Simulation summary

r2SCAN+rVV10 gives the reaction Ga-O + H2O → Ga-OH + H-O of one molecule with one Ga-O bond in InGaZnO4 (amorphous) (encounter complex at a typical 1.84 Å bond, attacked Ga 4-fold coordinated by O, leaving O bound to 2 Ga and 1 Zn at 115° and 122° to the bond) (remark: a learned potential made the glass; other bonds change too) an internuclear distance r between the attacked gallium and the leaving oxygen of 1.84 Å, a r(Ga_attacked–O_molecule) of 3.02 Å, a distance between the O of the molecule and the transferred H of 1.03 Å and a separation between the departing oxygen and the hydrogen being transferred of 3.02 Å.